compound; space group; theory; remark; TaC–WC mixing energy (Fm3̄m endmembers as reference) [meV/atom]
TaWC₂; P4/mmm; r2SCAN; doubtful: the cell and its end members may not have kept one structure; -4.335